V₈GaC₄ (vanadium gallium carbide) in C2/m by r2SCAN -> intraband plasma energy at the r2SCAN level 2.39 eV, r2SCAN resistivity of a square wire of width 8 nm at room temperature 76.9 μΩ·cm, r2SCAN electron-phonon resistivity at 77 K in the Ziman approximation 8.98 μΩ·cm, Drude relaxation time at room temperature (r2SCAN) 8.5 fs, temperature coefficient of the phonon-limited resistivity at room temperature 0.416 % per K, maximum-to-minimum directional resistivity ratio from the r²SCAN functional 2.37
Pt-Cu compound PtCu₇ in Fm-3m by the bands' velocities (r2SCAN, with PBEsol's spin-orbit correction) -> intraband plasma energy at the r2SCAN level 5.84 eV